First-principles data

PBEsol run on Sc3IrO (Cmcm), S substituting for O, 1 in 6 finished: substitution energy = 3.18 eV